Calculated properties

With RPBE//r²SCAN+rVV10, we obtain for the etch step (*O)(*Si)(*SiH)SiH + HCl(g) → (*Si)(*SiH)SiHCl + *OH (HCl breaking the Si-O back bond; O inserted in one of its back bonds) on Si(100)-(2×1), with one H on each dimer atom (1.18 nm² cell) (remark: not checked against measurements) an E_ads = E(surface + reactant) − E(surface) − E(reactant) of 0.03 eV and a ΔE_rxn from isolated reactants to product of 0.85 eV.